Formula & Case & Theory & Remark & net Ru growth per cycle at 400 °C [atoms/nm²] \\
\hline
Ru growth on Ru(0001) by thermal ALD, half-cycle A: Ru(PF3)5, half-cycle B: O2 & doses: 10 Pa for 2 s then 100 Pa for 10 s, with 5 s purges & a mean-field microkinetic model on optB88-vdW//rev-vdW-DF2 (worse than guessing on published processes) & this model missed its lab check; self-limited growth & 1.2 \\